Computed values

crystal  system  theory  remark  result
a-Si3N4 surface bearing 4.3 NH2 groups and 4.3 NH groups per nm²  TiCl4 adsorbed on a full inhibitor layer of acetic acid (bound by AcOH + NH2* → C2H3O2* + NH3; 4.3 per nm²), 1.16 nm² supercell  optB88-vdW//r2SCAN+rVV10  not checked against measurements; one patch of a glass that a learned potential made; the slab has a lower form  molecular adsorption energy (negative if bound) -1.05 eV
a single Rh adatom at an A step (with a square microfacet) of Ru(0001)  -  RPBE  the same calculation in r2SCAN+rVV10 missed its lab check on metal adatoms  adsorption energy at the step's foot, from the free atom (negative if bound) -5.302 eV
Na-doped wurtzite Zn0.67Mg0.33O with 4.17% cation substitution and compensating O vacancies on 2.08% of O sites  unstressed, one Zn30Mg16Na2O47 SQS, uniform polarity inversion across the flat-layer hexagonal state  r²SCAN  not checked against measurements  switching barrier 48.1 meV per formula unit; energy of the reversed state relative to the start, with the dopants left in place 4.5 meV per formula unit; spontaneous polarization (half the charge switched along c) 77.0 μC/cm²
OZn  arsenic at the zinc position, direction-averaged, defect charge +1, carrier-phonon scattering not included  PBEsol (partly with r2SCAN force constants) + T-matrix and Boltzmann transport  the same calculation in r2SCAN missed its lab check on dopants that give free carriers; the defect's scattering is probably a little low; rough, as an atom is too loosely held to be harmonic; rough, as it relaxed to another structure than r2SCAN's; that move may be an artifact of one k-point  threshold defect concentration (lowering the lattice thermal conductivity at 300 K by 10%) 2.4e+18 cm⁻³; threshold defect concentration (lowering the lattice thermal conductivity at 300 K by 50%) 5.1e+19 cm⁻³
amorphous-Al2O3/SnO(001) stack  Al atom (bonded to 4 O at 1.74 to 1.78 Å; 6.4 Å into the amorphous Al2O3 from the interface) in a stack  HSE06 ΔSCF on HSE06+D3(BJ) geometries  atoms' shifts narrowly missed their lab check; one small model of the interface; the frozen core made Al's shifts 12% off in test molecules  core-level Al 2p binding-energy shift (relative to the mean line inside the amorphous Al2O3) -0.31 eV
isolated neutral S–La atom pair  ΔE = E_pair − ΣE_atom, lowest electronic state identified  scalar-relativistic PBE0  not checked against measurements  interaction energy (2 Å apart) -4.175 eV; interaction energy (2.2 Å apart) -5.789 eV
bare (110)-oriented molybdenum surface  ordered monolayer of the carboxylic acid C12H24O2 (R-COOH → RCOO* + ½ H2, R = undecyl), 3.58 molecules/nm², 1 per cell  optB88-vdW on rev-vdW-DF2 geometries  not checked against measurements; noisy by about 0.05 eV  work function of the uncoated surface 4.85 eV
amorphous InGaZnO4 of low density (5.24 g/cm³)  O atom (bonded to 1 In, 2 Ga and 1 Zn; 3.50 Å from the defect) at an O vacancy holding one H (charge +1; as H on metal; the missing O was bonded to 2 In and 1 Zn; nearest metals In at 2.0 Å, In at 2.1 Å, Zn at 2.2 Å, Zn at 3.1 Å and Ga at 3.2 Å)  HSE06 on r2SCAN geometries  such values missed their lab check; a learned potential made the glass  quadrupole coupling C_Q of ¹⁷O 4.86 MHz
the reaction CH3C(CH2)NC* → CH3C(CH)NC* + H* on Ni(111)  -  harmonic transition-state theory on r2SCAN+rVV10//rev-vdW-DF2  the same calculation in rev-vdW-DF2 missed its lab check on barriers  log10 of the forward rate constant in s⁻¹ (200 °C) 7.4; log10 of the forward rate constant in s⁻¹ (300 °C) 8.5; log10 of the forward rate constant in s⁻¹ (400 °C) 9.4; log10 of the backward rate constant in s⁻¹ (300 °C, per site at unit coverages) 5.8
gaseous W(NtBu)2(NMe2)2⁺  doublet, cation of: bis(tert-butylimido)bis(dimethylamido)tungsten (BTBMW)  ωB97X-D3(BJ)  -  lowest Hirshfeld spin population on one tert-butylimido ligand 0.01; highest Hirshfeld spin population on one tert-butylimido ligand 0.33; lowest Hirshfeld spin population on one dimethylamido ligand 0.05; highest Hirshfeld spin population on one dimethylamido ligand 0.74
Mg-Zr co-doped wurtzite GaN with 16.7% Mg and 16.7% Zr on the cation sites  stress-free, Ga32Mg8Zr8N48 SQS supercell, one configuration  r2SCAN+rVV10  -  volume per cation site 24.36 Å³; c/a ratio 1.585; mean internal parameter u 0.3843
amorphous In-Ga-Zn-O (In:Ga:Zn = 1:3:2)  O atom (bonded to 1 In, 1 Ga and 2 Zn; 3.30 Å from the defect) at interstitial H (charge -1; as a hydroxyl; nearest metals Ga at 2.4 Å, Ga at 2.5 Å, Zn at 2.6 Å, Zn at 2.7 Å and In at 2.8 Å)  r²SCAN  not checked against measurements; a learned potential made the glass; metals trap two of the electrons, and in HSE06 such forms are almost never as stable as charge +1; without the cell's charged background, about 0.2 eV higher per unit of positive charge; with the core hole its sign may differ  initial-state O 1s binding-energy shift (relative to its element's mean in the defect-free film) -0.07 eV; initial-state O 1s binding-energy shift (relative to the same atom without the defect) -0.31 eV